DFT results

PBEsol predicts that GaBiO2 (C2/m) has a formation energy of -1.37 eV/atom. RPA@PBEsol predicts that Co3Pt (P-6m2) (remark: doubtful: it includes the strain energy of another functional's geometry) has a formation energy of -0.01 eV/atom.